Calculated properties

We ran RPBE//r2SCAN+rVV10 on the ligand transfer F* + HBr → Br* + HF, which hands Br to a top Al atom (originally bonded to 5 F) on α-AlF3(01-12) at its fivefold site (1.92 nm² cell) (remark: not checked against measurements) and found that its relative energy of the most stable bound configuration found, referenced to the separated reactants is -0.45 eV.